DFT results

r²SCAN gives U₂W (No. 139) a theoretical band gap of 0.0 eV.

WC gives CaZrNi₂Sb₂ (No. 160) (remark: doubtful: it includes the strain energy of another functional's geometry) an energy of formation of -0.8 eV/atom.